First-principles data

| compound | symmetry | case | theory | remark | result |
|---|---|---|---|---|---|
| amorphous multicomponent oxide with In, Ga and Zn cations in a mole ratio of 3:1:1 | - | 14 Ga atoms, quenched, defect-free, sample ID 6 | r²SCAN with semicore states | such values missed their lab check; a learned potential made the glass | overall mean magnitude of the ⁷¹Ga NMR quadrupolar coupling C_Q 17.2 MHz; magnitude of the ⁷¹Ga quadrupole coupling constant C_Q averaged over the 10 atoms with 4 O nearest neighbors 17.5 MHz; magnitude of the ⁷¹Ga quadrupole coupling constant C_Q averaged over the 4 atoms with 5 O nearest neighbors 16.5 MHz |
| bare CoSi2(111), ending in a Si-Co-Si trilayer | - | ordered monolayer of the amine C12H27N (R-NH2 → RNH2*, R = dodecyl), 2-molecule cell, 3.28 molecules/nm² | optB88-vdW on rev-vdW-DF2 geometries | not checked against measurements; noisy by about 0.05 eV | bare-surface work function Φ0 5.32 eV |
| HfO2/SiO2 on Si(110) | - | O atom (bonded to 3 Hf at 2.00 to 2.20 Å; 2.7 Å from the defect's centre; 4.8 Å into the amorphous HfO2 from the SiO2/HfO2 interface nearest the channel's lower face) at interstitial H (charge -1; 3.7 Å into the amorphous HfO2 from the SiO2/HfO2 interface nearest the channel's lower face) in a stack | PBEsol ΔSCF on HSE06 geometries | atoms' shifts narrowly missed their lab check; one small model of the interface; includes a wider rearrangement of the stack; includes this model's interface dipole | shift in the oxygen 1s binding energy from its average in the interior of the amorphous SiO2 on the channel's upper face in the structure without the defect -1.50 eV; initial-state term of the O 1s binding-energy shift relative to the average line in the amorphous SiO2 on the channel's top face without the defect -0.28 eV; final-state part of the O 1s CLS referenced to the defect-free amorphous SiO2 mean line on the channel's upper face -1.22 eV |
| Fe-substituted wurtzite AlN (4.17% cation-site substitution) | - | zero external stress, single Al46Fe2N48 SQS cell, concerted ferroelectric switching via layered hexagonal geometry | PBEsol | not checked against measurements | ferroelectric switching barrier 189.8 meV per formula unit; energy of the switched state referenced to the as-built state, dopants staying on the same sites 0.0 meV per formula unit; ½ΔP on switching, c-axis component 133.7 μC/cm² |
| the reactant complex of the gas-phase ligand exchange Ir(CH2CHCH2)(CO)3 + Zn(C2H5)2 → Ir(C2H5)(CO)3 + Zn(CH2CHCH2)(C2H5) | - | singlet | ωB97X-D3(BJ) | - | zinc–carbon distance for the bond that the reaction forms 3.02 Å; Mayer bond order of the Zn–C bond formed in the reaction 0.04 |
| IrSi (iridium monosilicide) | Pnma | vacancy-mediated calcium diffusion, Si sublattice, paired with V_Si, lattice parameters b < a < c | r2SCAN | - | Q_Bader(Ca), lowest-energy state 1.36 e; magnetic moment of Ca in the lowest-energy state 0 Bohr magnetons; ΔV_rel (ground state) 3.5 Å³; shortest Ca-Ir distance in the lowest-energy state 2.70 Å; shortest Ca-Si distance in the lowest-energy state 3.10 Å |
| diamond(001)-2×1, clean | - | neutral Al atom on C's site, lateral cell area of 1.01 nm² | HSE06-D3(BJ)//r²SCAN+rVV10 | r2SCAN+rVV10 missed its lab check; a structure isn't fully relaxed; includes a rearrangement of the surface; its electronic state is in doubt; the dopant has lost some of that site's bonds | energy change on moving the atom from the ninth to the second layer -4.69 eV |
| a 5-layer stack of H-MoTe2 in AbA BcB AbA BcB CaC stacking | - | sites lettered from the bottom, anions in capitals | r²SCAN+rVV10 | not checked against measurements | VBM at Γ relative to the vacuum level above -5.053 eV; proportion of the valence-band-edge state localised in layer 1 from the bottom 2 %; proportion of the valence-band-edge state localised in layer 2 from the bottom 14 %; proportion of the valence-band-edge state localised in layer 3 from the bottom 28 %; proportion of the valence-band-edge state localised in layer 4 from the bottom 40 %; proportion of the valence-band-edge state localised in layer 5 from the bottom 15 % |
| amorphous Ga-Zn oxide (Ga:Zn = 1:1) | - | O atom (bonded to 1 Ga and 2 Zn at 1.83 to 1.99 Å), defect-free, quenched sample 6 | r²SCAN with semicore states | such values missed their lab check; a learned potential made the glass; the sign means little, as η is near 1 | ¹⁷O quadrupole coupling C_Q (eQV_zz/h) 3.99 MHz |
| GeS2 glass | - | one CO2 molecule, most stable location in one simulation box, center-to-nearest-atom distance in undisturbed glass: 1.25 Å, shortest contact: O···S 3.12 Å | r²SCAN+rVV10 | not checked against measurements; a learned potential made the glass; a structure isn't fully relaxed | gas insertion energy E_ins (w.r.t. the free gas, negative for binding) -0.34 eV; vibrational zero-point contribution to the solution energy E_sol 0.02 eV |
| gaseous ScMe2 | - | name: dimethylscandium | G0W0@ωB97X-D3(BJ)//ωB97X-D3(BJ) | not checked against measurements | binding energy of occupied level 1, counted from the highest, with levels of like energy grouped 6.1 eV; binding energy of occupied level 2, counted from the highest, with levels of like energy grouped 8.7 eV; binding energy of occupied level 3, counted from the highest, with levels of like energy grouped 9.4 eV; binding energy of occupied level 4, counted from the highest, with levels of like energy grouped 13.2 eV; binding energy of occupied level 5, counted from the highest, with levels of like energy grouped 21.0 eV; binding energy of occupied level 6, counted from the highest, with levels of like energy grouped 37.8 eV |
| rutile SnO2 | P42/mnm | Al on Sn's site next to Al on Sn's site, charge -1, spin 1/2, about Cs symmetry, nucleus: O with 2 Al at 2.11 to 2.16 Å and 1 Sn at 2.21 Å, with the most spin | HSE06 | - | p-projected spin magnetization within the atom's PAW sphere 0.720 electrons |
| RhH(CO)4 + SiF2 → Rh(SiHF2)(CO)4 (insertion, gas phase) | - | - | r²SCAN-D4//ωB97X-D3(BJ) | the same calculation in ωB97M-V missed its lab check on activation energies | ΔH‡ (298 K, singlet path, vs. separated reactants) 51.7 kJ mol⁻¹ |
| (La, Sc) co-substituted perovskite CaTiO3 (4 La on Ca sites and 4 Sc on Ti sites per 8 formula units) | - | one quasirandom arrangement, vanishing stress tensor, sp. gr. P1, pseudocubic directions labeled so that a ≤ b ≤ c | PBEsol on r²SCAN+rVV10 geometries | not checked against measurements | average oxygen Born charge along a -2.81 e; mean Born charge of oxygen in the b direction -2.84 e; mean oxygen Born dynamical charge along c -2.87 e |
| hydroxylated monoclinic HfO2(-111), with 2.3 terminal OH and 2.3 bridging OH per nm² | - | reaction O-H* + ZrI4 → O-ZrI3* + HI (first ligand exchange), 1.31 nm² cell | transition-state theory on r²SCAN+rVV10 | this method missed its lab check on barriers; other bonds change too | log10 of the forward rate constant in s⁻¹ from the reactant state at 100 °C -3.1; log10 of the forward rate constant in s⁻¹ from the reactant state at 200 °C 0.2; log10 of the forward rate constant in s⁻¹ from the reactant state at 300 °C 2.3; log10 of the forward rate constant in s⁻¹ from the reactant state at 400 °C 3.8 |
| single Cr adatom at a close-packed step on vicinal Cu(100) | - | - | r²SCAN+rVV10 | - | E_step − E_terrace (adatom at the lower step edge) -0.538 eV |
| o-Hf0.5Zr0.5O2(100) on a-SiO2 | - | O atom (bonded to 1 Si at 1.58 Å and 1 Hf at 2.07 Å with an angle of 97°; 4.7 Å from the defect's centre; 0.5 Å into the amorphous SiO2 from the interface) at an O vacancy (charge 0; 3.0 Å into the orthorhombic Hf0.5Zr0.5O2 from the interface) in a stack | HSE06 ΔSCF | atoms' shifts narrowly missed their lab check; one small model of the interface; the alloy is an ordered stand-in | change in the same atom's O 1s binding energy on introducing the defect 0.00 eV |
| amorphous multicomponent oxide with In, Ga and Zn cations in a mole ratio of 2:1:3 | - | Ga atom (bonded to 5 O; 3.86 Å from the defect) at an O vacancy holding one H (charge -1; as H on metal; the missing O was bonded to 1 In and 3 Zn; nearest metals Zn at 2.0 Å, Zn at 2.2 Å, In at 2.2 Å, Zn at 2.4 Å and Zn at 3.2 Å) | HSE06 on r²SCAN geometries | such values missed their lab check; a learned potential made the glass; it may ionize in a larger cell; metals trap two of the electrons, and in HSE06 such forms are almost never as stable as charge +1 | ⁷¹Ga quadrupole coupling C_Q (eQV_zz/h) -23.2 MHz |
| surface reaction Al(N(CH3)2)3F(ads) → Al(N(CH3)2)2F(ads) + N(CH3)2(ads) on RuAl(110) with mixed Al/Ru termination | - | - | rev-vdW-DF2 | this method missed its lab check | activation energy from the adsorbed reactant 0.22 eV |
| rutile GeO2 (P42/mnm) with Mo on 6.25% of the Ge sites (2.2×10²¹ cm⁻³) | - | periodic array of neutral dopants, at the undoped r2SCAN lattice, no spin-orbit coupling | TASK on r²SCAN geometries | not checked against measurements; other states lie between the host-like edges | calculated dopant-induced band-gap change ΔEg between host-derived band edges 0.309 eV |
| outdiffusion of fluorine at the NiSi2(111) surface with Si termination | - | weakest-bound F_ads of 5 per cell (9.8 atoms nm⁻²), starting 2.58–5.16 Å below the surface and ending in the first 2.58 Å below it, both at minimum-energy sites, coadsorbates staying on the surface | rev-vdW-DF2 | not checked against measurements; a whole plane shifted sideways, so it may depend on the slab's size; not the effective barrier, as the route passes a lower minimum that would trap the atom | energy of the saddle point relative to the starting site, without zero-point energy 0.63 eV |
| zinc-blende gallium arsenide | - | iridium at an interstitial site (Ir_i), charge +2, spin 1/2, about Cs symmetry, nucleus: Ga with 1 Ir at 2.43 Å, 3 As at 2.66 to 2.74 Å and 3 Ga at 2.67 to 2.70 Å, part of the defect, 2.43 Å from the atom with the most spin | r²SCAN on HSE06 geometries | - | Voronoi atomic spin population ρ 0.003 electrons |
| Ge(100)-(2×1) with mixed SH/H termination, one SH and one H on every dimer, all SH on a common side of the row | - | etch step (*Ge)2(*GeH)Ge(SH) + HF(g) → (*Ge)2GeF(SH) + *GeH2 (HF breaking the Ge-Ge dimer bond), site Ge coordinated initially by S (2.26 Å) plus Ge (2.45, 2.46, 2.50 Å), 1.28 nm² surface cell | RPBE//r²SCAN+rVV10 | r2SCAN+rVV10 missed its lab check on barriers | ΔE‡ relative to the adsorbed state 1.64 eV; energy of the transition state relative to the isolated reactants 1.44 eV; reverse barrier 1.25 eV |
| deposition of WSi2(s) from WCl6(g) and 5 SiH4(g), releasing 3 SiCl2(g) and 10 H2(g) | - | - | CCSD(T) with measured sublimation enthalpies and rev-vdW-DF2's formation energy of the solid | - | heat of reaction at 298 K (ΔH) -1.79 eV |